Calculated properties

We ran DFT (r2SCAN) on Cu3Ca2Si [P6_3/mmc] and found that its second-order elastic constant C11 is 134 GPa, its second-order elastic constant C12 is 51.7 GPa, its second-order elastic constant C13 is 38.4 GPa, its second-order elastic constant C33 is 168 GPa and its second-order elastic constant C44 is 37.8 GPa.

When CuCs3Br5 [Ibam] is calculated with r2SCAN+rVV10, the VB effective density of states at room temperature is 9.2e+19 cm⁻³, the energy separation to the next valence band of the same spin is 0.00 eV and the depth of the opposite-spin valence-band top below the VBM is 0.12 eV.

When Cu10ScLa [Pmmm] is calculated with DFT (r2SCAN), the ħω_p (intraband, unscreened) is 4.75 eV, the smallest eigenvalue of the unscreened plasma frequency tensor is 3.66 eV, the lowest plasmon frequency is 8.44 eV, the −ε_1/ε_2 at 633 nm is 0.46, the solar absorptance α_s (opaque) is 32 % and the daylight transmittance of a 10 nm film is 36 %.

When PtCa3Ba [Pmn2_1] is calculated with r2SCAN+rVV10, the electronic density of states N(E_F) with SO coupling is 0.64 per eV per atom.